Simulation summary

Compound & Symmetry & Method & Surface energy γ [J m-2] \\
\hline
Ti$_2$TcIr (1 1 0) surface & Fm-3m, cubic & r2SCAN+rVV10 & 3.22 \\